DFT results

Within PBEsol, hexagonal PtMn<sub>5</sub> (space group P-62m) is found to have an atomic volume of 11 A^3/atom.